First-principles data

r2SCAN, against HSE06's band edges gives a hafnium dopant on a tantalum site (HfTa) in orthorhombic Cu3TaSe2S2 (space group Cmm2, No. 35) a dopant acceptor level above the valence-band top of 0.08 eV and a defect's deepest level, from the nearer band edge of 0.08 eV. r2SCAN meta-GGA gives cubic Hf2IrZn (space group Fm-3m, No. 225) a volume of 18 Å³ per atom. r2SCAN meta-GGA predicts that Ag2Hg2SiSe3S2 (space group P1) has a volume of 25 Å³ per atom. r2SCAN meta-GGA predicts that trigonal Pd7Al13 (space group P3m1, No. 156) has a formation energy of -0.7 eV per atom. r2SCAN meta-GGA gives Hf4TlPbB6 (space group P3m1) a shear modulus of 97.7 GPa and a Young's modulus of 233 GPa. HSE06 hybrid DFT gives monoclinic InWO4F (space group C2/c, No. 15) a calculated least direct gap of 5.61 eV and a calculated band gap with spin-orbit coupling of 5.52 eV. r2SCAN meta-GGA predicts that monoclinic NiOs15As32 (space group C2/m, No. 12) has a shear modulus of 128 GPa and a Young's modulus of 309 GPa. r2SCAN meta-GGA predicts that orthorhombic SrNiCu4(110) (space group Cmmm, No. 65) (nonmagnetic calculation) has a surface energy of 1.2 J/m². r2SCAN meta-GGA gives monoclinic In4B9N13 (space group Cm, No. 8) a formation energy of -0.9 eV per atom. r2SCAN+U (on a learned potential's structures, which DFT didn't relax again where its forces were small, with any size correction from that potential's own relaxations) predicts that Ca3FeAlSi3O12 (space group Ia-3) has a migration barrier for O by vacancies in all three directions of 1.34 eV. r2SCAN meta-GGA predicts that cubic GdGa15As16 (space group I-43m, No. 217) has a density of 5.31 g/cm³, an energy above competing phases of 73 meV/atom and a cohesive energy of 3.35 eV/atom. r2SCAN meta-GGA predicts that BaGe (space group P212121) has a calculated least direct gap of 0.16 eV. r2SCAN+U+rVV10 predicts that CuGeSiO5 (space group Pnma) has a magnetic moment of 0.0 μB per atom. G0W0@r2SCAN predicts that monoclinic K15Sc7Ir8O30 (space group C2/m, No. 12) (start: r²SCAN) has a least direct gap by G0W0 from r2SCAN of 3.86 eV and an excess of the least direct gap over the band gap by G0W0 from r2SCAN of 0.00 eV. r2SCAN+rVV10 gives orthorhombic CuPO3 (space group Pnma, No. 62) a formation energy of -1.7 eV per atom. r2SCAN meta-GGA predicts that orthorhombic CsSc3O5 (space group Cmcm, No. 63) has a magnetic moment of 0.0 μB per atom.